Calculated properties

| formula | space group | case | method | smallest-magnitude principal value of the ¹⁴N hyperfine tensor [MHz] | ¹⁴N A-tensor eigenvalue of intermediate magnitude [MHz] | principal ¹⁴N hyperfine coupling constant of largest magnitude [MHz] | core-polarization contribution to the ¹⁴N isotropic hyperfine coupling constant [MHz] |
|---|---|---|---|---|---|---|---|
| AlN | - | Cr on the Al site (CrAl), charge -2, spin 5/2, about C3v symmetry, nucleus: N with 4 Al at 1.88 to 1.90 Å, 3.22 Å from the atom with the most spin | hybrid DFT (HSE06) | 1.58 | 1.58 | 2.37 | -0.09 |
| cubic BN | #216 | pair made of O on the N site and a B-site vacancy (ON–VB), charge 0, spin 1, about C3v symmetry, nucleus: N with 4 B at 1.56 to 1.58 Å, 2.46 Å from the atom with the most spin, mean of 6 alike | hybrid DFT (HSE06) | 1.94 | 1.96 | 5.34 | -1.02 |